PBE0-D3(BJ)//ωB97X-D3(BJ) run on gas-phase dissociation GaCl3(NCMe) → GaCl2(NCMe) + Cl, NCMe: acetonitrile (remark: not checked against measurements) finished: bond dissociation energy D_0 = 4.37 eV
LAK ΔSCF on r2SCAN geometries run on a-SiO₂ between two TaN(001) contacts (4.0 extra O/nm²), O atom (bonded to 2 Si at 1.70 Å and 1 Ta at 2.72 Å; 2.6 Å into the amorphous SiO2 from the electrode's outer plane) in a stack (remark: atoms' shifts narrowly missed their lab check; one small model of the interface; the shift's zero is unsure by a few tenths of an eV) finished: O 1s binding energy shift relative to the average in amorphous SiO₂ at 3 to 5.5 Å from the metal = 0.34 eV
r2SCAN-D4//ωB97X-D3(BJ) run on gas-phase protolysis MoH2Cp2 + N2H4 → MoH2(NH2NH)Cp + CpH (remark: the same calculation in ωB97M-V missed its lab check on transition metals' reaction enthalpies) finished: ΔH_rxn at 298 K = 131.2 kJ mol⁻¹
PBEsol on r2SCAN+rVV10 geometries run on a shorted capacitor of tetragonal (P42/nmc) Hf0.5Zr0.5O2 (100) between Ti-ended TiN(111) electrodes, 8 cation planes thick, ordered alloy, clamped to the polar phase's lattice, pseudocubic indices, fourfold axis in the plane along the polar phase's long axis, rock-salt TiN strained to fit the film, abrupt single-domain model (remark: not checked against measurements; the reference film became distorted at an interface) finished: total energy referenced to the corresponding polar-phase capacitor = 33 meV per formula unit, part of the energy relative to the polar capacitor that comes from the two interfaces and the field = -0.26 J/m²
HSE06 (relaxed in HSE06) run on amorphous indium gallium zinc oxide (In:Ga:Zn = 3:2:1 in atomic ratio) with interstitial hydrogen, average over samples (remark: a learned potential made the glass; not checked against measurements; the RPA puts such levels lower in energy) finished: charge transition level ε(+1/-1) below the CBM using the lowest-energy site of each charge state (-1 state restricted to the hydride) = -0.92 eV
r2SCAN ΔSCF run on a-HfO₂ between two TiN(001) contacts (5.2 extra O/nm²), O atom (bonded to 3 Hf at 2.03 to 2.23 Å; 2.6 Å from the defect's centre; 4.5 Å into the amorphous HfO2 from the electrode's outer plane) at an O vacancy (4.2 Å into the amorphous HfO2 from the electrode's outer plane) in a stack (remark: atoms' shifts narrowly missed their lab check; one small model of the interface; the stack has a lower, rebuilt form; includes a wider rearrangement of the stack; atoms move off their sites; the defect has rebonded away from its first site; the oxide's binding energies are probably too high) finished: O 1s BE (vs. E_F, calibrated to one measured line) = 530.53 eV
r2SCAN+rVV10 run on trilayer MoSe₂–WSe₂–MoSe₂ stacked AbA–BcB–CbC from the bottom up, stacking listed bottom to top, anions in uppercase, layers strained to a common in-plane lattice constant (remark: not checked against measurements) finished: vacuum-aligned VBM at Γ (upper-side vacuum) = -5.205 eV, layer 1 character of the valence-band maximum (bottom layer = 1) = 16 %, layer 2 character of the valence-band maximum (bottom layer = 1) = 66 %, layer 3 character of the valence-band maximum (bottom layer = 1) = 18 %, CB edge position (K point) vs. top vacuum level = -4.048 eV, layer-resolved CBM weight (layer 1, numbered bottom to top) = 100 %
r2SCAN+rVV10//rev-vdW-DF2 run on carbon-depositing step CH₃N(C)CH₂CH₂N* → CH₃NCH₂CH₂N* + C* on mixed aluminum/nickel-terminated NiAl(110) (remark: the same calculation in rev-vdW-DF2 missed its lab check) finished: forward barrier E_a,fwd, referenced to the adsorbed reactant = 1.23 eV
DD-RSH-CAM run on alpha-AlF3 (R-3c), Ce on Al's site (remark: this charge state isn't settled) finished: nearest-neighbour Ce–F distance, charge state +1 = 2.09 Å, Ce off-site displacement, q = +1 = 0.00 Å, nearest-neighbour Ce–F distance, charge state 0 = 2.20 Å, Ce off-site displacement, q = 0 = 0.00 Å, nearest-neighbour Ce–F distance, charge state -1 = 2.24 Å, Ce off-site displacement, q = -1 = 0.33 Å
PBEsol (partly with r2SCAN force constants) + T-matrix and Boltzmann transport run on rhombohedral IGZO (R3m), Au_Ga defect, ordered structure, neutral charge state, defect concentration 1×10²⁰ cm⁻³ (remark: the same calculation in r2SCAN missed its lab check; the real, disordered material conducts heat much less well) finished: avg. phonon-defect scattering rate (ΔM only, f = 0.5 THz) = 0.021 ns⁻¹, avg. phonon-defect scattering rate (ΔM only, f = 1 THz) = 0.38 ns⁻¹, avg. phonon-defect scattering rate (ΔM only, f = 1.5 THz) = 2.6 ns⁻¹, avg. phonon-defect scattering rate (ΔM only, f = 2 THz) = 11 ns⁻¹, avg. phonon-defect scattering rate (ΔM only, f = 3 THz) = 30 ns⁻¹, avg. phonon-defect scattering rate (ΔM only, f = 4 THz) = 39 ns⁻¹
transition-state theory on rev-vdW-DF2//r2SCAN+rVV10 run on amorphous Si₃N₄ surface with 4.3 NH₂ nm⁻² and 4.3 NH nm⁻², reaction Ru(tmm)(CO)3 → Ru(tmm)(CO)2* + CO (Ru(tmm)(CO)3 = tricarbonyl(trimethylenemethane)ruthenium), A = 1.16 nm², P = 10 Pa (remark: this method missed its lab check on sticking probabilities; its edge-sharing tetrahedra may be unusually reactive; one patch of a glass that a learned potential made; the slab has a lower form) finished: Arrhenius activation energy for reaction from the adsorbed state (250 °C) = 1.54 eV, log10[k(250 °C)/s⁻¹] for the adsorbed precursor state reacting = -1.9, common logarithm of the rate coefficient for the reverse process (per second) at 250 °C = 5.9, log10 of the reactive uptake coefficient at 250 °C = -14.4
DFT-HSE06 run on wurtzite aluminium nitride, Vac_Al defect, total spin moment of 2 μB in the -1 charge state and 1 μB in the -2 charge state (remark: such energies were too low in their lab check) finished: classical (Franck-Condon) emission energy for radiative electron capture at charge -1 = 2.51 eV, vertical optical transition energy for electron ionization at q = -2 = 3.86 eV, classical (Franck-Condon) emission energy for radiative hole capture at charge -2 = 1.73 eV, E_abs for hole photoemission to the valence band from q = -1 (vertical) = 3.08 eV
scalar-relativistic Hartree-Fock run on single gas-phase pair of neutral As and Rb atoms, lowest-energy state found, separate α and β spatial orbitals (remark: unlike r2SCAN's) finished: net number of unpaired spins at a separation of 0.7 Å = 4, net number of unpaired spins at a separation of 2.2 Å = 2
r2SCAN+rVV10 on r2SCAN geometries run on Ba_i in CDO (SiCOH), CH3/Si = 2/3, q = +2, midgap Fermi level, mean over the most stable site in each supercell (remark: not checked against measurements; the glass is a bond-switching model) finished: formation energy in the Ba-rich limit (bulk Ba reference) = -2.21 eV, solution energy relative to a free barium atom = -4.41 eV
DFT-r2SCAN run on clean monoclinic HfO₂(1̄11) surface, one impact of a neutral 25 eV He atom, incident along the normal, aimed at a point 0.1 Å from the highest Hf atom, on a line that passes 1.69 Å from O at the top and 0.10 Å from Hf 0.9 Å below the top, slab at 0 K, at the moment of the greatest force on the projectile (remark: not checked against measurements; one trajectory, not a mean) finished: PE vs. resting slab + distant projectile = 24.47 eV
DD-RSH-CAM run on FeSi-type ruthenium monosilicide, Feᵢ defect (remark: an unsure finite-size correction; a lower state may be missing; spin-orbit coupling matters here, and is left out; less sure for a partly filled d or f shell; a charge may not be stable; this method missed its lab check) finished: trap level E_t − E_v (+1/0) = 0.13 eV, trap depth E_c − E_t (+1/0) = 0.34 eV, trap level E_t − E_v (0/−1) = 0.32 eV, trap depth E_c − E_t (0/−1) = 0.15 eV
HSE06 + transition-state theory with r2SCAN prefactors run on H_i defect in amorphous In-Zn oxide, cation ratio In:Zn = 1:2, number of atoms: 156, sample index: 2 (remark: a learned potential made the glass; the activation energy is too high, to judge by measurements; corrected for the glass's own relaxation) finished: E_a(D) of the defect (q = +1, 100–400 °C) = 1.33 eV, log10 of the diffusion prefactor in cm²/s (charge +1, 100 to 400 °C) = -1.4
HSE06-D3(BJ)//r2SCAN+rVV10 run on Si(100)-(2×1), with one H on each dimer atom, reaction Si-H* + Ru(tmm)(CO)3 → Si-Ru(CO)3(tmm·H)* (Ru(tmm)(CO)3 = tricarbonyl(trimethylenemethane)ruthenium), 1.18 nm² cell (remark: not checked against measurements) finished: reaction energy to the adsorbed products, relative to the separated reactants = -0.98 eV
r2SCAN+rVV10 run on one strontium atom on an unsupported, defect-free monolayer of 1H-MoSe₂, at its adsorption site finished: Bader charge on the Sr atom = 1.11 e, nearest-neighbor Sr–Se distance = 3.03 Å
RPBE on rescaled r2SCAN geometries run on orthorhombic iridium monosilicide (Pnma), N at a vacancy trap on the Ir sublattice, N with 3 Si and 1 Ir neighbors, incl. vacancy formation, μ_N from NH₃ with H₂ released, μ_Ir from pure Ir (remark: not checked against measurements) finished: solution energy E_sol excluding zero-point energy = 3.00 eV, E_sol incl. r2SCAN ZPE = 2.61 eV
DFT-HSE06 run on missing oxygen atom in amorphous In-Zn oxide with an In-to-Zn atomic ratio of 1:3, average over samples (remark: a learned potential made the glass; not checked against measurements; the RPA puts such levels lower in energy; some of its traps are shallow in r2SCAN, and may ionise in a larger cell) finished: depth of the thermodynamic transition level ε(+2/0) below the CBM, using the most stable site for each charge = -0.35 eV
r2SCAN-D4//ωB97X-D3(BJ) run on gas-phase ion-pair formation e⁻ + c-C4H2F6 → C4HF6⁺ (SMILES FC1(F)[CH]C(F)(F)C1(F)F) (rearranged) + H⁻ + e⁻, parent molecule: 1,1,2,2,3,3-hexafluorocyclobutane (remark: not checked against measurements) finished: thermodynamic threshold (T = 0 K) = 11.78 eV
rev-vdW-DF2 run on RuF₅* + Al* → RuF₄* + AlF* step on the (0001) surface of Ru (remark: this method missed its lab check; further bonds break past the saddle) finished: activation energy relative to the separately adsorbed reactants = 0.09 eV
HSE06 on r2SCAN geometries run on InP (F-43m) with S on 6.25% of the P sites (1.2×10²¹ cm⁻³), periodic array of neutral dopants, at the undoped r2SCAN+rVV10 lattice, no spin-orbit coupling (remark: this method missed its lab check; the sampled k-points may miss some valleys) finished: Fermi level relative to the valence band maximum = 2.384 eV, upward shift of the absorption onset energy = 1.127 eV, optical effective mass of electrons m*_opt = 0.289 m0, unscreened free-carrier plasma energy = 2.42 eV